First-principles data

At the r2SCAN level, cubic Ta3AgAl2C (space group Fd-3m) shows a formation energy of -0.4 eV atom⁻¹.

According to r2SCAN, ScZrMnAl3 (space group R3m) has a formation energy of -0.5 eV atom⁻¹.

At the B3LYP level, triclinic Ba13LaAcSn13O42 (space group P1) shows a formation energy of -2.4 eV atom⁻¹.

At the r2SCAN+rVV10 level, cubic K7Hg4TlTe4 (space group P-43m) shows a formation energy of -0.8 eV atom⁻¹.

According to r2SCAN, Li3Nb2VO6 (space group Cmcm) has a formation energy of -2.6 eV atom⁻¹.

At the r2SCAN level, orthorhombic Ti3B2O (space group Cmmm) shows a formation energy of -1.5 eV atom⁻¹.

According to r2SCAN+U+rVV10, rhombohedral CrRhCl6 (space group R3) has a formation energy of -1.1 eV atom⁻¹.

At the r2SCAN level, hexagonal YTi36Si17N18 (space group P-6m2) shows a formation energy of -1.3 eV atom⁻¹.